{"formula": "Al₂O₉SbSr₃", "sg": "P-3m1", "xc": "DFT-r2SCAN", "nearest neighbours (Al–O) [Å]": 1.90, "nearest neighbours (Sb–O) [Å]": 1.96, "nearest neighbours (Sr–O) [Å]": 2.69}
{"formula": "B₂InNb₄S", "sg": "P-6m2", "xc": "DFT-r2SCAN", "mean Bader charge (Nb) [e]": 1.26, "mean Bader charge (In) [e]": -0.53, "mean Bader charge (B) [e]": -1.64, "mean Bader charge (S) [e]": -1.24}
{"formula": "Nb₂SeTe₃", "sg": "P-6m2", "xc": "r2SCAN+rVV10", "mean Bader charge (Nb) [e]": 1.29, "mean Bader charge (Te) [e]": -0.59, "mean Bader charge (Se) [e]": -0.81}
{"formula": "Ag₄AlZn₈", "sg": "Pmm2", "xc": "DFT-r2SCAN", "colour CIELAB (L*)": 85, "colour CIELAB (a*)": 1, "colour CIELAB (b*)": -2, "colour CIELAB (C*)": 3}